DFT results

Crystal & Case & Method & Remark & Infrared intensity (per cell, field normal to the surface) [km/mol] \\
\hline
α-cristobalite SiO$_2$(101) surface with 4.9 single silanol groups per nm² & band of the O-H stretch of hydrogen-bonded OH bonded to Si (one mode per cell) at the reacting site after the step O-HfBr3* + NH3 → O-HfBr2(NH2)* + HBr (earlier: HfBr4 binds at O-H and loses Br as HBr), computational cell 1.6 nm² in area & rev-vdW-DF2 & not checked against measurements; the product may have lower forms & 320 \\